{"compound": "BaIrRhGa5", "space_group": "C2/m, #12", "method": "PBEsol", "ΔH_f [eV per atom]": -0.53}
{"compound": "InGaB2As3Sb", "space_group": "P1", "method": "r2SCAN", "ΔH_f [eV per atom]": 0.06}
{"compound": "Nb3Co2RuSi3", "space_group": "Amm2", "method": "r2SCAN", "ΔH_f [eV per atom]": -0.63}
{"compound": "PdGa3Sn", "space_group": "P2_1/m, #11", "method": "PET-MAD-S 1.6 (machine-learned potential)", "ΔH_f [eV per atom]": -0.18}
{"compound": "CsRb2In9", "space_group": "I-4m2", "method": "LDA", "remark": "doubtful: it includes the strain energy of another functional's geometry", "ΔH_f [eV per atom]": -0.20}
{"compound": "Ag3CdHg2P3S12", "space_group": "C2, #5", "method": "PET-MAD-S 1.6 (machine-learned potential)", "ΔH_f [eV per atom]": -0.35}
{"compound": "Hf2TaS5Te", "space_group": "Cm, #8", "method": "r2SCAN+D3(BJ)+SOC", "remark": "doubtful: it includes the strain energy of another functional's geometry", "ΔH_f [eV per atom]": -1.49}
{"compound": "Ca3MoO6", "space_group": "R-3, #148", "method": "PBEsol", "ΔH_f [eV per atom]": -2.83}
{"compound": "NiGe", "space_group": "P4/nmm", "method": "PBEsol", "ΔH_f [eV per atom]": -0.27}
{"compound": "MgAlGaSnAs4", "space_group": "I-4, #82", "method": "HSE06", "ΔH_f [eV per atom]": -0.47}
{"compound": "IrBiP", "space_group": "P21/c", "method": "r2SCAN", "ΔH_f [eV per atom]": -0.44}
{"compound": "FrCuAs", "space_group": "C2/m, #12", "method": "r2SCAN+D3(BJ)-ATM+SOC", "remark": "doubtful: it includes the strain energy of another functional's geometry", "ΔH_f [eV per atom]": -0.32}